- SrZrSb in I4/mmm, No. 139: SevenNet-l3i5 (machine-learned potential) bulk modulus 42 GPa
- SrCa3Ir2Ag2N2 in Pmna, No. 53: GGA-PBEsol bulk modulus 85 GPa
- Hf3TaBi2As2 in P3m1, on the lattice of Hf3ZrBi2As2: GGA-PBEsol bulk modulus 106 GPa
- GaSCl in R3m, No. 160: r2SCAN+D3(BJ) bulk modulus 30 GPa
- AgSi2Sb2As in Cc: PET-OMat-S (machine-learned potential) bulk modulus 51 GPa
- CsRbBr2I4 in R-3m: HSE06 hybrid DFT bulk modulus 7 GPa
- Si5Ge6C in P3m1: PET-OMAD-S (machine-learned potential) bulk modulus 83 GPa
- V7Fe in I4/mmm, No. 139: MACE-MPA-0 (machine-learned potential) bulk modulus 219 GPa
- HfSc2Zn3 in P4/mmm, No. 123: GGA-PBEsol bulk modulus 96 GPa
- MnFeCo3Ni3 in Cccm: GGA-PBEsol bulk modulus 189 GPa
- HfNbCSb in P-3m1: PET-OMAD-S (machine-learned potential) bulk modulus 160 GPa
- Nb3Co4Al in P4/mmm, No. 123: MACE-MPA-0 (machine-learned potential) bulk modulus 206 GPa
- LuAg4 in I4/m, No. 87: PET-OMAD-S (machine-learned potential) bulk modulus 88 GPa
- CrMnAl2 in P4/mmm: PET-OMat-S (machine-learned potential) bulk modulus 113 GPa
- Au4CuGa in Cmmm, No. 65: MACE-MPA-0 (machine-learned potential) bulk modulus 120 GPa
- Sc3TiN4 in P2/c, No. 13: MACE-MPA-0 (machine-learned potential) bulk modulus 220 GPa
- CrZn in P4/nmm, No. 129, on the lattice of CrAl: r2SCAN meta-GGA bulk modulus 149 GPa
- HSbS2 in C2/m, No. 12: PET-OMat-S+D3(BJ) (machine-learned potential) bulk modulus 20 GPa
- MnRu5Sn6 in C2/m, No. 12: GGA-PBEsol bulk modulus 147 GPa
- CaFePtSi2 in I-4m2: SevenNet-l3i5 (machine-learned potential) bulk modulus 114 GPa
- K3BBi2 in C2/c, No. 15: PET-MAD-S 1.6 (machine-learned potential) bulk modulus 13 GPa
- C2H7N3Se2 in P-1, No. 2: rVV10 bulk modulus 23 GPa
- Ga5P2AsSb2 in I-4m2, No. 119: r2SCAN meta-GGA bulk modulus 68 GPa
- TaCoAg2Al4 in P4/mmm: MACE-MPA-0 (machine-learned potential) bulk modulus 132 GPa
- InAlS3 in P63/mmc, No. 194: PET-MAD-S 1.6 (machine-learned potential) bulk modulus 86 GPa
- Mo3Ru3AgAl in Pmm2: PET-MAD-S 1.6 (machine-learned potential) bulk modulus 206 GPa
- PbGe7 in P-4m2, No. 115: GFN1-xTB (tight binding) bulk modulus 64 GPa
- SbI3 in P-31m: r2SCAN+rVV10 bulk modulus 12 GPa
- ordered Mg0.25Hg0.75Se in Pc, No. 7: SevenNet-l3i5 (machine-learned potential) bulk modulus 42 GPa
- Cu7Ag2 in P-31m, No. 162: EAM (force field) bulk modulus 110 GPa
- Mg2HgSe3 in C2/m, No. 12: PET-MAD-S 1.6 (machine-learned potential) bulk modulus 61 GPa
- Sr3SnSe in Pm-3m, No. 221: AM05 bulk modulus 29 GPa